Calculated properties

formula & system & functional & remark & vertical level above valence band of In0.5Ga0.5As (charge +1 to 0) [eV] & relaxation energy after the vertical transition (charge +1 to 0) [eV] & vertical level above valence band of In0.5Ga0.5As (charge 0 to +1) [eV] & relaxation energy after the vertical transition (charge 0 to +1) [eV] & mass-weighted displacement ΔQ between the charge states (+1/0) [amu^½ Å] \\
\hline
As_Ga near the Al$_{2}$O$_{3}$/In$_{0.5}$Ga$_{0.5}$As(110) interface & 9.1 Å into In$_{0.5}$Ga$_{0.5}$As from interface 2, lower (110) face of In$_{0.5}$Ga$_{0.5}$As against Al$_{2}$O$_{3}$, site bonded to 4 As & DFT-HSE06 & one site in one model; one charge is only metastable; this method missed its lab check & 0.68 & 0.14 & 0.39 & 0.14 & 2.5 \\